MACE-MPA-0+D3(BJ) (machine-learned potential) run on rhombohedral KAg3ZrSeS3 (No. 160) (remark: doubtful: the cell and its end members may not have kept one structure) finished: ΔH_mix relative to KAg3ZrSe4 (P-43m) and KAg3ZrS4 (P-43m) = -20.37 meV/atom